According to DFT (r2SCAN), an interface-adjacent H interstitial in the Al₂SiO₅/GaN(0001) heterostructure (depth 2.3 Å in amorphous Al₂SiO₅ from interface 2 (N-polar (0001̄) GaN/a-Al₂SiO₅), q = +1: bonded to 2 O, q = -1: bonded to 1 Al) (remark: one site in one model; one charge is only metastable; the H stays a proton, with its electrons on the stack's own atoms; the same calculation in HSE06 missed its lab check) has a thermodynamic charge-state transition energy (+1/0) from the valence band top of GaN of 3.58 eV.